Ga6AsP4N (P1, #1) by PET-MAD-S 1.6 (machine-learned potential) => mean atomic volume 18.9 Å^3/atom
ordered Ta0.5Nb0.5As0.5P0.5 (Imm2, #44) by DFT (LDA) => mean density of states in a window of roughly ±0.2 eV centred on EF 0.162 states/eV per atom